At the r²SCAN+SOC level, BrCl2Rb3 [No. 71] shows a depth of the split-off band below the valence-band maximum of 0.37 eV, a spin-splitting energy ΔE (VB) of 0.00 meV, an α (VB spin splitting) of 0.00 eV Å, a conduction-band spin splitting Δc of 0.00 meV and a coefficient α of the linear-in-k spin splitting in the conduction band of 0.00 eV Å.
According to r²SCAN+SOC, Br2Cl2HgK2 [No. 55] has a depth of the split-off band below the valence-band maximum of 0.12 eV, a spin-splitting energy ΔE (VB) of 0.00 meV, an α (VB spin splitting) of 0.00 eV Å, a conduction-band spin splitting Δc of 0.00 meV and a coefficient α of the linear-in-k spin splitting in the conduction band of 0.00 eV Å.
At the r²SCAN+SOC level, Au3VTe4 (gold vanadium telluride) [No. 215] shows a depth of the split-off band below the valence-band maximum of 0.25 eV, a spin-splitting energy ΔE (VB) of 5 meV and a conduction-band spin splitting Δc of 0.00 meV.
According to r²SCAN+SOC, zinc-blende ZnSe has a depth of the split-off band below the valence-band maximum of 0.37 eV, a spin-splitting energy ΔE (VB) of 0.00 meV and a conduction-band spin splitting Δc of 0.00 meV.